{"compound": "CaGe3", "space_group": "Cmcm", "method": "r2SCAN", "bulk modulus [GPa]": 57}
{"compound": "SrPd2As2", "space_group": "I4/mmm", "method": "r2SCAN", "bulk modulus [GPa]": 90}
{"compound": "Sr6CuNi4O15", "space_group": "C2", "method": "r2SCAN", "bulk modulus [GPa]": 113}
{"compound": "TiV2Tc2", "space_group": "I4/mmm", "method": "r2SCAN", "bulk modulus [GPa]": 230}
{"compound": "BaSrPd3P3", "space_group": "Immm", "method": "r2SCAN", "bulk modulus [GPa]": 93}
{"compound": "Cs2SiTe3", "space_group": "C2/m", "method": "r2SCAN", "bulk modulus [GPa]": 10}
{"compound": "La3O3(O2)2", "space_group": "Cm", "method": "r2SCAN", "bulk modulus [GPa]": 88}
{"compound": "Er3Cu3AlSi2", "space_group": "Cmc2_1", "method": "r2SCAN", "bulk modulus [GPa]": 99}
{"compound": "PbGaF7", "space_group": "P2_1/c", "method": "r²SCAN+rVV10", "bulk modulus [GPa]": 65}
{"compound": "CoAlSi2Te6", "space_group": "R3", "method": "r²SCAN+rVV10", "bulk modulus [GPa]": 32}
{"compound": "LiSr3YMg7N8", "space_group": "P3m1", "method": "r2SCAN", "bulk modulus [GPa]": 106}
{"compound": "Cu2Ni4(TeO6)(TeO3)2", "space_group": "P-1", "method": "r²SCAN+U", "bulk modulus [GPa]": 92}
{"compound": "NaCa3RuO6", "space_group": "R-3c", "method": "r2SCAN", "bulk modulus [GPa]": 113}
{"compound": "Sn2B2O7", "space_group": "C2/m", "method": "r2SCAN", "bulk modulus [GPa]": 226}
{"compound": "Fe2Pt3Al", "space_group": "P2/m", "method": "r2SCAN", "bulk modulus [GPa]": 210}
{"compound": "Ga3SbBr6", "space_group": "P2_1", "method": "r²SCAN+rVV10", "bulk modulus [GPa]": 11}
{"compound": "Cs2Sc9Te12", "space_group": "P-31m", "method": "r2SCAN", "bulk modulus [GPa]": 35}
{"compound": "ordered NiGa0.5Al0.5", "space_group": "P4/mmm", "method": "r2SCAN", "bulk modulus [GPa]": 178}
{"compound": "AlTi3O8", "space_group": "C2/m", "method": "r²SCAN+U", "bulk modulus [GPa]": 179}
{"compound": "ordered Mg0.75Hg0.25Te2", "space_group": "R-3", "method": "r²SCAN+rVV10", "bulk modulus [GPa]": 44}
{"compound": "La5Ti2O12", "space_group": "C2/m", "method": "r2SCAN", "bulk modulus [GPa]": 136}
{"compound": "Na2HgGeO4", "space_group": "Pmn2_1", "method": "r2SCAN", "bulk modulus [GPa]": 71}
{"compound": "LiIn2SbTe2", "space_group": "I-4m2", "method": "r²SCAN+rVV10", "bulk modulus [GPa]": 33}
{"compound": "lead dibromide (PbBr2)", "space_group": "P-3m1", "method": "r²SCAN+rVV10", "bulk modulus [GPa]": 16}